Computed values

freestanding (111)-oriented monoclinic ZrO$_2$ (P21/c) thin film with a thickness of 6 cation layers, bare, doped with 2 Y for Zr and 1 O vacancy per 49 Å² cell, dopants in the outermost cation layer by r2SCAN on r2SCAN+rVV10 geometries (remark: not checked against measurements) → solution energy relative to bixbyite Y$_2$O$_3$ and monoclinic ZrO$_2$ -0.191 eV per Y, vacuum-level step change ΔΔE_vac (doped minus undoped, dopant side minus opposite side) -0.27 eV
freestanding ($\bar{1}$11)-oriented monoclinic HfO$_2$ (P21/c) thin film with a thickness of 6 cation layers, 2×1 cell, bare, doped with 2 Y for Hf and 1 O vacancy per 87 Å² cell, dopants in the outermost cation layer by PBEsol on r2SCAN+rVV10 geometries (remark: not checked against measurements) → solution energy relative to bixbyite Y$_2$O$_3$ and monoclinic HfO$_2$ -0.421 eV per Y, vacuum-level step change ΔΔE_vac (doped minus undoped, dopant side minus opposite side) -0.52 eV
freestanding (110)-oriented rutile TiO$_2$ (P42/mnm) film 6 cation layers thick, 2×1 cell, bare, doped with 2 Y for Ti and 1 O vacancy per 38 Å² cell, dopants in the second cation layer by PBEsol on r2SCAN+rVV10 geometries (remark: not checked against measurements) → solution energy (taking up bixbyite Y2O3 and giving off rutile TiO2) 0.454 eV per Y, vacuum-level step change ΔΔE_vac (doped minus undoped, dopant side minus opposite side) 0.28 eV
a free-standing (001) film of 6 cation layers cut from monoclinic (P21/c) Hf0.5Zr0.5O2, Hf and Zr in alternate planes, 2×1 cell, bare, doped with 2 Y for Hf and 1 O vacancy per 53 Å² cell, dopants in the middle layers by r2SCAN on r2SCAN+rVV10 geometries (remark: not checked against measurements) → solution energy relative to bixbyite Y$_2$O$_3$ and monoclinic HfO$_2$ 0.592 eV per Y